We ran GGA-PBE on the (100) Au2 Ca2 Pb1 surface in P4/mbm, No. 127 (3.9 Å thick film) (remark: doubtful: it includes the strain energy of another functional's geometry) and found that its surface energy is 0.72 J/m2. We ran GGA-PBEsol on the (101) ditantalum silicide surface in I4/mcm, No. 140 (7.8 Å thick film) and found that its mean distance to the nearest neighbour is 2.566 Å, its distance between the film's outermost nuclei is 6.220 Å and its shortest distance between two atoms is 2.488 Å. We ran r²SCAN on the (110) silver indium telluride surface in I4̄2d, No. 122 (7.0 Å thick film) (remark: doubtful: it includes the strain energy of another functional's geometry) and found that its surface energy is 0.28 J/m2. When a slab cut parallel to the (001) plane of Co1 Fe1 (parent-cubic {110} orientation, thickness of about 8 Å, with replacement of the outermost iron by ruthenium) is calculated with GGA-PBEsol, the mean distance to the nearest neighbour is 2.404 Å, the height between the outermost atoms is 6.186 Å and the distance from a replaced site to the nearest atom of the rest of the film is 2.536 Å. We ran GGA-PBE on the (100) Co1 Ir1 Ni1 Si6 surface in I4mm, No. 107 (3.8 Å thick film) (remark: doubtful: it includes the strain energy of another functional's geometry) and found that its surface energy is 1.47 J/m2. We ran PET-OMat-S+D3(BJ) (machine-learned potential) on Cd3ZnS4 in Pmm2 and found that its bulk modulus is 62 GPa. We ran PET-OMAD-S (machine-learned potential) on the (010) surface of Cd2SnO4 in Pbam (9.9 Å film) and found that its surface energy is 0.89 J/m2. When MoW3Pt6Au6 in I4mm is calculated with GGA-PBE (remark: doubtful: the cell and its end members may not have kept one structure), the energy of mixing from Mo2Pt3Au3 and W2Pt3Au3 in the P4mm structure is 3.620 meV/atom.